DFT results

rhombohedral Sc3WRu4 intermetallic (R-3m) by DFT (r2SCAN) -> average Bader volume of Sc 9.7 Å3, average Bader volume of W 15.5 Å3, average Bader volume of Ru 20.5 Å3
hexagonal Mn4GeC2As (P-6m2) by DFT (r2SCAN) -> average Bader volume of Mn 9.1 Å3, average Bader volume of Ge 17.4 Å3, average Bader volume of C 10.0 Å3, average Bader volume of As 17.5 Å3